The (11-20) surface plane of TiBaF6 (R-3m, #166) (11.1 Å film) was studied in HISS+SOC (remark: doubtful: it includes the strain energy of another functional's geometry), where its surface energy equals 0.2 J/m2.

The (0 0 1) surface plane of BaAsF (Cmcm, #63) (10.8 Å film) was studied in optPBE-vdW (remark: doubtful: it includes the strain energy of another functional's geometry), where its surface energy equals 0.5 J/m2.

The (1 1 1) surface plane of Ru6Hf2C (Fm-3m, #225) (18.3 Å film) was studied in PET-OMat-S (machine-learned potential), where its surface energy equals 2.2 J/m2.

Within r2SCAN meta-GGA, the (1 0 0) surface plane of WTa10 (C2/m, #12) (17.5 Å film) is found to have a surface energy of 2.9 J/m2.

The (0 0 1) surface plane of scheelite-type UGeO4 (5.5 Å film) was studied in PET-OMat-S+D3(BJ) (machine-learned potential), where its surface energy equals 1.1 J/m2.

The (1 0 0) surface plane of Pt2CaGeSi (P4/nmm, #129) (6.4 Å film) was studied in rev-vdW-DF2 (remark: doubtful: it includes the strain energy of another functional's geometry), where its surface energy equals 1.1 J/m2.

The (10-10) surface plane of Sn3PtIr2La3 (P-62m, #189) (19.4 Å film) was studied in HSE06 hybrid DFT (remark: doubtful: it includes the strain energy of another functional's geometry), where its surface energy equals 1.1 J/m2.

The (11-20) surface plane of InCdPSe (R3m, #160) (10.5 Å film) was studied in MACE-MPA-0 (machine-learned potential), where its surface energy equals 0.4 J/m2.

The (1 0 1) surface plane of Ga3Nb5 (I4/mcm, #140) (4.5 Å film) was studied in r2SCAN meta-GGA, where its surface energy equals 2.1 J/m2.

Within SevenNet-0 (machine-learned potential), the (001) surface of rock-salt ZrN (Fm-3m) (6.8 Å film) is found to have a surface energy of 1.3 J/m2.

Within r2SCAN meta-GGA, the (1 0 0) surface plane of AgPdCaSi2 (I-4m2, #119) (10.5 Å film) is found to have a surface energy of 1.2 J/m2.

The (0 1 0) surface plane of AuAsTe (Cm, #8) (10.0 Å film) was studied in DFT-LDA (remark: doubtful: it includes the strain energy of another functional's geometry), where its surface energy equals 0.9 J/m2.